formula & case & theory & remark & log10 of an upper bound on the high-pressure rate constant in s⁻¹ (200 °C) & log10 of an upper bound on the high-pressure rate constant in s⁻¹ (300 °C) & log10 of an upper bound on the high-pressure rate constant in s⁻¹ (400 °C) \\
\hline
gas-phase reaction Fe(CO)4(NMe3) → Fe(CO)4 + NMe3 & - & a collision-limit estimate on ωB97M(2)//PBE0-D3(BJ) & not checked against measurements; far from the other functionals; a ground state's spin is unsure & -1.4 & 2.4 & 5.1 \\
gas-phase reaction NH2Br → NH2 + Br & - & a collision-limit estimate on ωB97M-V//PBE0-D3(BJ) & not checked against measurements & -6.7 & -2.7 & 0.1 \\
gas-phase reaction Cr(CO)5 → Cr(CO)4 + CO & - & a collision-limit estimate on ωB97M(2)//PBE0-D3(BJ) & not checked against measurements & -0.5 & 2.8 & 5.1 \\
gas-phase reaction Zn(allyl)Cl → ZnCl + allyl & - & a collision-limit estimate on PBE0-D3(BJ) & not checked against measurements & -7.5 & -3.1 & 0.0 \\
gas-phase reaction Sn(SiH3)4 → Sn(SiH3)3 + SiH3 & - & a collision-limit estimate on CCSD(T)//PBE0-D3(BJ) & not checked against measurements & -10.2 & -5.1 & -1.5 \\
gas-phase reaction B(OSiMe3)3 → B(OSiMe3)2 + OSiMe3 & - & a collision-limit estimate on CCSD(T)//PBE0-D3(BJ) & not checked against measurements & -48.3 & -36.0 & -27.4 \\
gas-phase reaction Cd(OH) → Cd + OH & - & a collision-limit estimate on CCSD(T)//PBE0-D3(BJ) & not checked against measurements & 0.7 & 3.1 & 4.9 \\
gas-phase reaction Ir(iPr-amd)(CO)2 → Ir(iPr-amd)(CO) + CO & iPr-amd: N,N'-diisopropylacetamidinato & a collision-limit estimate on CCSD(T)//PBE0-D3(BJ) & not checked against measurements & -12.0 & -6.7 & -3.0 \\
gas-phase reaction W(NEt2)5 → W(NEt2)4 + NEt2 & - & a collision-limit estimate on r2SCAN-D4//PBE0-D3(BJ) & not checked against measurements & 4.0 & 7.0 & 9.1 \\
gas-phase reaction Ge2H6 → GeH3 + GeH3 & - & a collision-limit estimate on PBE0-D3(BJ) & not checked against measurements & -13.6 & -8.2 & -4.4 \\
gas-phase reaction [Cu(NEt2)]2 → 2 Cu(NEt2) & - & a collision-limit estimate on PBE0-D3(BJ) & not checked against measurements & -6.9 & -2.2 & 1.0 \\
gas-phase reaction SnH3(OEt) → SnH2(OEt) + H & - & a collision-limit estimate on CCSD(T)//PBE0-D3(BJ) & not checked against measurements & -17.7 & -11.6 & -7.3 \\